First-principles data

dissociative electron attachment to gas-phase SiHClBrI yielding SiHClI⁻ + Br / CCSD(T)//ωB97X-D3(BJ) (remark: not checked against measurements) / 0 K thermochemical threshold energy: 1.24 eV
conversion of adsorbed CH3CH2C(O)CHCHCHC and adsorbed oxygen into adsorbed CH3CH2C(O)CHCCHC and adsorbed OH on Ru(0001) / harmonic transition-state theory on optB88-vdW//rev-vdW-DF2 (remark: the same calculation in rev-vdW-DF2 missed its lab check on barriers) / lg(kf/s⁻¹) at 200 °C, site-normalised, unit coverages: -2.8 / lg(kf/s⁻¹) at 300 °C, site-normalised, unit coverages: -0.1 / lg(kf/s⁻¹) at 400 °C, site-normalised, unit coverages: 1.9 / log10 kb (s⁻¹ per site, unit coverages) at 300 °C: 3.6
IGZO (P2/m), Zn_Ga center, cation-ordered structure, total magnetic moment 1 μB for q = 0 and 0 μB for q = -1 / HISS + one-dimensional multiphonon theory with HSE06 coupling (remark: other routes probably dominate; such values missed their lab check badly, and real capture can be far faster) / σn (direct multiphonon, 300 K, q = 0): 8.9e-22 cm²
SiH2I2/wurtzite ZnO(10-10) adsorption system, fluorinated surface with 11.9 fluorine atoms/nm², molecularly adsorbed at 0.75 per nm² / r²SCAN+rVV10 (remark: the surface is metastable, as it has a lower form; at best metastable, as a reacted form is lower in r2SCAN+rVV10) / Q_Bader(adsorbate), net: 0.12 e / vacuum-level change caused by the adsorbate: -0.49 eV
tin–tellurium neutral-atom pair in isolation, minimum-energy electronic state among those found / scalar-relativistic r²SCAN / HOMO energy at 0.8 Å: -3.13 eV / HOMO energy at 0.9 Å: -2.58 eV / HOMO energy at 1 Å: -2.83 eV / HOMO energy at 1.1 Å: -3.27 eV / HOMO energy at 1.2 Å: -3.68 eV / HOMO energy at 1.3 Å: -4.02 eV
gas-phase reaction [GeCl2]2 → 2 GeCl2 / CCSD(T)//PBE0-D3(BJ) (remark: not checked against measurements) / dissociation enthalpy at 298 K: 65.8 kJ mol⁻¹
hydroxylated monoclinic HfO2(-111), with 2.3 terminal OH and 2.3 bridging OH per nm², O atom (in C9H21O3Ti; bonded to C and Ti) of the adsorbed product of the step O-H* + Ti(OiPr)4 → O-Ti(OiPr)3* + iPrOH, coverage 0.76 per nm² / HSE06 ΔSCF on r²SCAN+rVV10 geometries (remark: not checked against measurements; the product may have lower forms) / core-level O 1s binding-energy shift (relative to O bonded to C and Ti in gaseous Ti(OiPr)4): -0.28 eV
bilayer PtSe2 in antiparallel alignment as it slides from the AbC AcB to the AbC BaC configuration, under +2% biaxial strain, stacking listed bottom to top, anions in uppercase / DFT (LDA) (remark: not checked against measurements) / shear DW energy (FK model): 1.072 eV/nm / tensile domain wall energy γDW from the Frenkel-Kontorova model: 1.720 eV/nm / width of a tensile domain wall in the Frenkel–Kontorova model: 4.09 nm
anatase TiO2 co-doped with 1 Al on Ti and 1 F on O sites per 16 formula units, lowest arrangement found, stress-free, space group Pm, the ideal anatase cell's axes a ≤ b, single domain at 0 K and fixed strain / r²SCAN+rVV10 with PBEsol's Born charges and ε∞ (remark: this method missed its lab check) / mean static dielectric constant ε0: 41.9 / static κ along the a axis: 49.8 / static relative permittivity along the b axis: 50.9 / static k value in the c direction: 24.9
CH3CCH2 on Al-terminated RuAl(100) / rev-vdW-DF2 (remark: this method missed its lab check) / formation energy w.r.t. CH4(g) + H2(g): 2.63 eV
clean Cu(111) surface, C atom (bonded to 3 H and O) of intact adsorbed SiMe3(OMe), at a coverage of 1.14/nm² / r²SCAN ΔSCF on r²SCAN+rVV10 geometries (remark: not checked against measurements) / core-level C 1s binding-energy shift (relative to C bonded to 3 H and O in gaseous SiMe3(OMe), after adding the adsorbate-free surface's work function): -1.10 eV / initial-state part of the C 1s shift (relative to C bonded to 3 H and O in gaseous SiMe3(OMe), after adding the adsorbate-free surface's work function): 1.22 eV / final-state (screening) part of the C 1s shift (relative to C bonded to 3 H and O in gaseous SiMe3(OMe), after adding the adsorbate-free surface's work function): -2.32 eV
beta-silicon nitride, C_Si-P_Si complex, charge -3, C1 symmetry, local vibrational mode: the 4th highest of 5 found about its light atoms, in a phonon gap / DFT-r2SCAN (remark: its lab check passed, but had no case like this; the defect has a further local mode, which wasn't calculated; further local modes may be missing; may lie within the host's longitudinal optical band) / ν_harm: 771 cm⁻¹ / harmonic frequency with ¹³C substituted for ¹²C at the defect C atom: 768 cm⁻¹ / harmonic wavenumber after ¹⁴N → ¹⁵N isotope substitution at an N site 1.54 Å from the defect C atom: 765 cm⁻¹
layered hexagonal Al0.83Sc0.17N doped with 2.08 cat% In, held flat, 0 GPa, Al39Sc8InN48 quasirandom supercell, single configuration / DFT-PBEsol (remark: not checked against measurements) / a: 3.377 Å / lattice parameter c: 4.229 Å
amorphous In-Ga-Zn oxide (In:Ga:Zn = 1:3:2), O atom (neighbours Ga at 1.87 Å (which has 4 O), Zn at 2.00 Å (5 O), In at 2.12 Å (5 O)), defect-free, quenched sample 1 / r²SCAN ΔSCF (remark: not checked against measurements; a learned potential made the glass) / O 1s core-level binding energy shift relative to the O average in the defect-free film: -0.11 eV
activated complex in the gas-phase abstraction reaction of VCl4 with atomic hydrogen that yields VCl3 and HCl, along the triplet reaction path / ωB97X-D3(BJ) / imaginary frequency magnitude: 1008 cm⁻¹ / net charge of the first reactant fragment from Hirshfeld population analysis: -0.04 e / integrated spin density on the atoms of reactant 1: 1.27
H3O⁺-mediated hydrolysis of the Si–N bond of the SiO_xN_y model cluster Si(NHSiH3)(OSiH3)(OH)-NHSiH3 in water, 3 additional explicit H₂O, etchant at 1 mol L⁻¹, associative reaction path / ωB97M-V/C-PCM//B3LYP-D4 (remark: this method missed its lab check) / free energy of the product complex with respect to the isolated reactants at 25 °C: -32.7 kJ mol⁻¹